Calculated properties

Ca$_2$NiSbO$_6$ (P-1, No. 2) was studied in r2SCAN+U, where its E$_f$ equals -2.2 eV/atom.